1. KInS in P21/m, +2% biaxial strain in the (001) plane: DFT-LDA computed band gap 0.76 eV
2. SrZn2N2 in P-3m1: PBEsol+D3(BJ) (remark: doubtful: it includes the strain energy of another functional's geometry) formation energy -0.45 eV/atom
3. Cs2CoS2F in P-3m1: DFT-LDA volume 20.6 Å³/atom
4. ilmenite-type ZnSnO3, +3.6% uniaxial strain along [0001], other dimensions held: DFT (PBEsol) lowest optical phonon at the zone centre (negative if imaginary) 96.83 cm⁻¹
5. CaZn4O5 in C2/m: DFT (PBEsol) formation energy -1.68 eV/atom
6. NbNiSi in I4/mmm, on the lattice of ZrNiSi: r2SCAN meta-GGA resistivity times mean free path, ρλ (along c) 11.04 10⁻¹⁶ Ω m²
7. Li3AsSe4 in P-43m: SevenNet-0 (machine-learned potential) longitudinal speed of sound in a polycrystal 3.154 km/s, transverse speed of sound in a polycrystal 1.596 km/s, elastic Debye temperature 183.1 K
8. CoPt7 in Fm-3m: EAM (force field) shear modulus (Hill average) 76.29 GPa, Young's modulus (Hill average) 210.4 GPa, elastic constant C11 361.1 GPa, elastic constant C12 254.4 GPa, elastic constant C44 96.94 GPa, Poisson's ratio (Hill average) 0.379
9. GeSi9C2 in Pmm2, +1.6% uniaxial strain along [100]: r2SCAN meta-GGA lowest optical phonon at the zone centre (negative if imaginary) 89.96 cm⁻¹
10. Pb4CaTe5 in I4/mmm: PET-OMat-S (machine-learned potential) elastic constant C44 10.92 GPa, Poisson's ratio (Hill average) 0.283, longitudinal speed of sound in a polycrystal 2.979 km/s, transverse speed of sound in a polycrystal 1.639 km/s, elastic Debye temperature 166.2 K
11. Sr2MnSnO6 in I4/m: r2SCAN meta-GGA largest spin moment on one atom 2.624 μB
12. Cu3In in Pm-3m, on the lattice of Ag3In: r2SCAN meta-GGA mean distance to the nearest neighbour 2.962 Å, mean distance from the Cu site to its 12 nearest neighbours 2.962 Å